Computed values

According to PBE+D3(BJ), a sheet of HfTaSSe3 in Cm (2 layers) has a cleavage energy of 0.54 J/m^2.
According to PET-MAD-S 1.6+D3(BJ) (machine-learned potential), a two-dimensional crystal of indium monoselenide in No. 160 (3 layers) has a cleavage energy of 0.30 J/m^2.